compound; space group; case; method; remark; result
La4N2O3; C2/m; V_O⁰ center (6-fold site), 45-atom cell; r2SCAN meta-GGA; -; "average outward breathing displacement of the defect's nearest neighbours 0.088 angstrom; greatest distance moved by any host atom 0.117 angstrom"
(11-20)-oriented LuTeH surface; P-6m2; 5.8 Å film; DFT (PBEsol); -; electron affinity χ 3.48 eV
(110)-oriented Bi2Ni surface; Pa-3; 4.6 Å film; DFT (PBEsol); -; workfunction 4.12 eV
Ga4N3P; I-42m; neutral N vacancy (site 2 of 2), 32-atom cell; WC; doubtful: the moment doesn't fit the electron count, so bands are partly filled on this k-mesh; "computed widest band gap in the vicinity of the Fermi level 0.375 eV; computed HOMO-LUMO energy gap ΔEHL 0.000 eV"
NaLa2TlSeS3; Pm; -; r2SCAN meta-GGA; -; "hole effective mass mh* harmonically averaged over directions 0.392 mₑ; formation energy referenced to the P2/m phases of NaLa2TlSe4 and NaLa2TlS4 4.665 meV atom⁻¹"
(110)-oriented Al2FeSc surface; P4/mmm; 8.3 Å film; rMS-RPBEl; doubtful: it includes the strain energy of another functional's geometry; surface energy σ 1.43 J/m²
BaSrMg4; F-43m; neutral Mg vacancy, 24-atom cell; HSE12s+SOC; -; average DOS within approximately ±0.4 eV of the Fermi level 0.743 states/eV per atom
(11-20)-oriented Cd2MgSTe2 surface; P3m1; 8.8 Å film; HSEsol; -; E_vac − E_VBM 6.19 eV
Tl2ScRbI6; R3; Pb_Tl center (site 1 of 2), 1 in 6; r2SCAN meta-GGA; -; ΔE_sub 1.30 eV
Al5CuTa2; P4/mmm; V_Ta⁰ center (next to 12 Al), 32-atom cell, from the pure elements; HSE06 hybrid DFT; doubtful: it includes the strain energy of another functional's geometry; formation energy E_f 1.07 eV
barium thiosilicate; Ama2; Ge_Si center, 1 in 4; MACE-MPA-0 (machine-learned potential); -; ΔE_sub 0.97 eV
β-indium monoselenide; P6_3/mmc; Ir_Se center, 1 in 16; mBEEF; doubtful: it includes the strain energy of another functional's geometry; ΔE_sub 4.75 eV
Al3In3As2Sb4; Cm; -; N12; -; heat of formation -0.03 eV/atom
Al5Co4Nb; P4/mmm; V_Nb⁰ center, 40-atom cell; r2SCAN meta-GGA; -; average DOS within approximately ±0.4 eV of the Fermi level 0.439 states/eV per atom
(100)-oriented SnCuAg2Se4 surface; I-4; 14.7 Å film; r2SCAN+D3(BJ); -; workfunction 5.25 eV
Ag4Cd2Si2SeSTe6; P1; -; PBE0; -; computed Eg 1.66 eV